Computed values

formula, space group, case, functional, remark, result
In3B3P5As, P3m1, "Al atom occupying an In lattice site (site 2 of 3), 1 out of 9", LDA, -, N(E) within ~0.4 eV of EF 0.120 states/eV per atom
Hf4TaSe5Te5, P3m1, -, r²SCAN, doubtful: the cell's symmetry or starting geometry may have kept it from a lower structure, N(E) within ~0.4 eV of EF 0.273 states/eV per atom
plutonium telluride (PuTe2), P4/nmm, "neutral Pu vacancy defect, simulation box of 24 atoms", HSE06, -, N(E) within ~0.4 eV of EF 0.223 states/eV per atom; near-EF spin polarization 5.68 %; total magnetic moment per cell 34.18 Bohr magnetons; maximum local spin moment 4.894 Bohr magnetons
intermetallic YCoGa5, P4/mmm, -, LDA, -, N(E) within ~0.4 eV of EF 0.343 states/eV per atom
strontium tantalum titanium oxide (Sr4TaTi3O12), Im-3m, -, BEEF-vdW, -, N(E) within ~0.4 eV of EF 0.178 states/eV per atom
tantalum niobium molybdenum carbide (Ta5Nb2MoC8), C2/m, -, HSE06, -, N(E) within ~0.4 eV of EF 0.274 states/eV per atom
CaFeSn3, I4mm, -, r2SCAN+rVV10, -, N(E) within ~0.4 eV of EF 0.553 states/eV per atom; near-EF spin polarization -37.29 %; maximum local spin moment 2.244 Bohr magnetons
ordered Cu3In0.5Ga0.5, P-6m2, -, GAM, -, N(E) within ~0.4 eV of EF 0.288 states/eV per atom